First-principles data

At the SOGGA level, Au_Mg[0] in tetragonal Mg4AuCu in I422 (48-atom cell, from the pure elements) (remark: doubtful: it includes the strain energy of another functional's geometry) shows a formation energy of -0.13 eV.
According to SevenNet-0 (machine-learned potential), the tetragonal Al$_3$NiMn$_2$ (110) surface in P4/mmm (film thickness 5.9 Å) has a surface energy of 1.59 J/m2.
According to SevenNet-l3i5 (machine-learned potential), rhombohedral Zn$_7$S$_2$Te$_5$ in R3m has an elastic constant C44 of 18.50 GPa and a Poisson's ratio (Hill average) of 0.321.
According to vdW-DF-cx, monoclinic PtSn$_2$S$_6$ in C2/m (remark: doubtful: it includes the strain energy of another functional's geometry) has a formation energy of -0.53 eV/atom.
At the PBEsol level, tetragonal Cd$_2$Pd$_5$Ag in I4/mmm shows a calculated band gap of 0.00 eV.
According to r2SCAN, orthorhombic Ni$_4$Co$_2$Fe$_3$Mn in Pmm2 (remark: doubtful) has a volume of 11.4 Å³/atom.
According to PBEsol, the orthorhombic Co$_7$Rh$_3$ (010) surface in Amm2 (film thickness 12.8 Å) has a work function of 4.48 eV.
According to r2SCAN, Ag2Sn2SiGe3Te8 in C2/m has a density of states within about 0.4 eV of the Fermi level of 0.374 states/eV per atom and an energy of mixing from AgSnGe2Te4 and AgSnSi2Te4 in the P2/m structure of 1.032 meV/atom.
At the PBEsol level, the (100) surface of LaY2Sc2 in P4/mbm (9.1 Å film) shows a work function of 3.21 eV.
According to HSE06, a neutral Va$_{Si}$ center (site 5 of 6) in monoclinic Ni$_4$Pd$_3$PtSi$_8$ in Pm (calculated in a cell of 32 atoms) has a density of states within about 0.4 eV of the Fermi level of 0.193 states/eV per atom.
According to r2SCAN, Fe substituting for Pd in Pt2Pd4B in Fddd (1 in 16) has a lattice constant a of 5.771 Å, a lattice constant b of 7.957 Å, a lattice constant c of 17.16 Å, a mean distance from the doped site to its nearest neighbour of 2.312 Å and a change in volume per atom of -0.417 %.
At the PET-OMat-S (machine-learned potential) level, tetragonal Au$_4$Lu in I4/m shows a volume of 18.9 Å³/atom.
At the r2SCAN level, an Au$_{Ni}$ center (site 2 of 2) in orthorhombic Al$_4$Ni$_3$Co in Pmmm (1 out of 12) (remark: doubtful: the cells may be in different spin or electronic states, so their differences needn't come from the stated change) shows a lattice constant a of 2.893 Å and a change in volume per atom of 2.985 %.
According to LDA, Al substituting for Fe (site 3 of 3) in Fe3Co5Pd2 in P3m1 (11.1% Al) (remark: doubtful: the cells may differ in a second way, such as a distortion that only some of them made, so their differences needn't come from the stated change) has a density of states within about 0.4 eV of the Fermi level of 1.302 states/eV per atom, a spin polarisation near the Fermi level of -43.44 %, a net spin moment of the cell of 45.28 μB and a largest spin moment on one atom of 2.586 μB.
At the PET-MAD-S 1.6 (machine-learned potential) level, a neutral Zn vacancy (site 2 of 3) in SrMg2Zn9 in C2/m (36-atom cell, from the pure elements) shows a formation energy of 0.52 eV.
At the HSE06 level, the (100) surface of W3CrB4 in Imm2 (6.1 Å film) shows a calculated band gap of 0.00 eV.
At the HSE06 level, a neutral H interstitial in Ga5AlN3P3 in Cm (36-atom cell, from the pure elements) (remark: doubtful: it includes the strain energy of another functional's geometry) shows a formation energy of 2.02 eV.
According to HSE06, a neutral Va$_{F}$ center (site 2 of 3) in orthorhombic InSc$_2$F$_7$ in Cmmm (calculated in a cell of 30 atoms) has a mean outward shift of the defect site's first shell of neighbours of 0.008 Å and a largest shift of a host atom of 0.376 Å.
At the TASK level, the orthorhombic HfAg$_2$BaSe$_4$ (010) surface in I222 (film thickness 11.4 Å) shows a calculated smallest direct gap of 2.381 eV.
According to TM, Zr2Nb2CN3 in R3m has a density of states within about 0.2 eV of the Fermi level of 0.335 states/eV per atom.
At the HSE06 level, hexagonal IrLu$_6$Te$_2$ in P$\bar{6}$2m shows a volume of 25.5 Å³/atom.
At the PBEsol level, trigonal Zn$_2$AuY$_3$ in P$\bar{3}$m1 shows a density of states within about 0.4 eV of the Fermi level of 0.823 states/eV per atom.
According to r2SCAN+rVV10, a substitutional vanadium impurity at the Mo site (site 2 of 3) in orthorhombic Mo$_3$WS$_2$Se$_6$ in Pmm2 (1 out of 6) has a substitution energy of -0.03 eV.
At the BEEF-vdW level, the monoclinic ZrCu$_2$Te$_3$ (001) surface in C2/m (film thickness 14.3 Å) shows a work function of 4.43 eV.
At the MACE-MPA-0 (machine-learned potential) level, triclinic Al$_2$Ga$_2$In$_2$AsSb$_5$ in P1 shows a bulk modulus of 48 GPa.
At the HSE06 level, a neutral Cu$_{Y}$ center in tetragonal Cu$_4$YP$_2$ in P4$_2$/mnm (28-atom supercell, referenced to the pure elements) (remark: doubtful: it includes the strain energy of another functional's geometry) shows a formation energy of 4.05 eV.
According to r2SCAN, v_Si[0] (next to 1 Co, 3 Ni, 3 Pt and 3 Si) in rhombohedral CoPtNiSi3 in R3m (24-atom cell) has a density of states within about 0.4 eV of the Fermi level of 0.472 states/eV per atom.
At the r2SCAN+D4 level, a neutral Zn$_{S}$ center (next to 3 Al and 1 Zn) in tetragonal Al$_5$ZnS$_8$ in I$\bar{4}$m2 (calculated in a cell of 28 atoms) shows a density of states within about 0.4 eV of the Fermi level of 0.171 states/eV per atom.
According to LDA (VWN), the orthorhombic Cu$_6$Ag (100) surface in Immm (film thickness 6.6 Å) (remark: doubtful: it includes the strain energy of another functional's geometry) has a surface energy of 1.89 J/m2.
At the r2SCAN level, the hexagonal Al$_2$CuPtTi$_2$ (11$\bar{2}$0) surface in P$\bar{6}$m2 (film thickness 8.7 Å) shows a calculated band gap of 0.00 eV.
At the r2SCAN+D3(BJ) level, a freestanding sheet of monoclinic VHfS$_2$Se$_2$ in Cm (2-layer) shows a mean distance to the nearest neighbour of 2.468 Å, a height between the outermost atoms of 9.075 Å and a mean spacing of the layers of 6.009 Å.
At the r2SCAN level, monoclinic ScSbS$_2$ in C2/c shows a formation energy of -1.35 eV/atom.